{"formula": "hexagonal Ba2CuP2Pd", "sg": "P-6m2", "xc": "r2SCAN-L", "DOS within ~0.2 eV of EF [states/eV per atom]": 0.275}
{"formula": "L-FMg2N", "case": "under biaxial strain of +2% in the (110) plane, other dimensions fixed", "xc": "GLLB-SC", "calculated band-gap energy [eV]": 4.52}
{"formula": "trigonal Ga2GePd2", "sg": "P-3m1", "xc": "r2SCAN+D3(BJ)-ATM", "DOS within ~0.2 eV of EF [states/eV per atom]": 0.253}
{"formula": "orthorhombic CdS4SeZn4", "sg": "Imm2", "xc": "PET-OMat-S (machine-learned potential)", "V/N [Å3/atom]": 22.0}